DFT results

- Ga3Al5N8 in Pm, Pm order with 58% unlike pairs: LDA (remark: doubtful: it includes the strain energy of another functional's geometry) energy relative to the Pm order with 50% unlike pairs -3.204 meV/atom
- In3GaAl2N6 in P1: HSE06 (remark: doubtful: it includes the strain energy of another functional's geometry) energy relative to the Pm order with 50% unlike pairs -0.532 meV/atom